DFT results

When the band of the Si-O stretch of O bonded to Hf and Si (mixed with the Hf-O stretch of O bonded to Hf and Si; motion of the slab's own bonds; one mode per cell) at the reacting site before the step O-H* + O-HfBr3* → (O)2HfBr2* + HBr (earlier: HfBr4 binds at O-H and loses Br as HBr) on SiO2 (amorphous, surface OH: 4.1 nm⁻²) (1.5 nm² cell) is calculated with r2SCAN+rVV10 (remark: one small patch, and a learned potential made the glass), the mean length of the stretching bonds is 1.590 Å, the Cartesian force constant between the bond's two atoms (along the bond) is 28.8 eV/Å² and the share of the named motion in the band is 60 %.

We ran PBEsol on the band of the antisymmetric N-C stretch of CH3 bonded to N (one mode per cell) at the reacting site after the step N-H* + SiMe2(NMe2)2 → N-SiMe2(NMe2)* + HNMe2 on β-Si3N4(0001) covered with NH2 (6.0 nm⁻²) and NH (6.0 nm⁻²) (1.5 nm² cell) (remark: the product may have lower forms) and found that its mean length of the stretching bonds is 1.448 Å.

When the band of the C-C stretch of CH2 bonded to C and two Ru (mixed with the scissor of CH2 bonded to C and two Ru; one mode per cell) at the reacting site after the step Et* → CH2=CH2* + H* (earlier: Et is adsorbed alone) on bare Ru(0001) (1.0 nm² cell) is calculated with PBEsol (remark: the product may have lower forms), the mean length of the stretching bonds is 1.455 Å.

We ran r2SCAN+rVV10 on the band of the antisymmetric Mo-O stretch of O bonded to Mo (mixed with the bend of OH bonded to Si; one mode per cell) at the reacting site after the step O-H* + MoO2Cl2 → O-MoO2Cl* + HCl on Si(111), with one OH on each top Si atom (1.2 nm² cell) (remark: an idealized termination; the product may have lower forms) and found that its mean length of the stretching bonds is 1.704 Å, its Cartesian force constant between the bond's two atoms (along the bond) is 45.2 eV/Å² and its share of the named motion in the band is 49 %.

We ran r2SCAN+rVV10 on the band of the O-H stretch of OH bonded to Al and In (one mode per cell) at the reacting site before the step O-H* + O-AlMe2* → (O)2AlMe* + CH4 (earlier: AlMe3 monomer binds at O-H and loses Me as CH4) on amorphous InGaZnO4 with 6.9 OH per nm² (1.2 nm² cell) (remark: one small patch, and a learned potential made the glass) and found that its mean length of the stretching bonds is 0.960 Å.